r2SCAN+rVV10 predicts that CaZnH4 [I-42m] has a formation energy of -0.4 eV per atom.
r2SCAN+rVV10 predicts that Ba2Ge3Te [P21/m] has a formation energy of -0.8 eV per atom.
r2SCAN+rVV10 gives F$_{6}$Pb$_{2}$Ra [Immm, orthorhombic] a formation energy of -3.1 eV per atom.
DFT (PBEsol) predicts that LiMgSi [F$\bar{4}$3m, cubic] has a formation energy of 0.0 eV per atom.
DFT (r2SCAN) predicts that Sn2AsSe [R-3m] has a formation energy of -0.2 eV per atom.
DFT (r2SCAN) gives InSn$_{2}$Yb$_{2}$ [Cmmm, orthorhombic] a formation energy of -0.6 eV per atom.
DFT (PBEsol) gives CaSb$_{2}$Sn [P4/mmm, tetragonal] a formation energy of -0.3 eV per atom.
As measured, La3S4 (I-43d) has a formation enthalpy of -401 kcal/mol (298 K). DFT (r2SCAN) gives Th3P4-type La$_{3}$S$_{4}$ a formation energy of -2.5 eV per atom.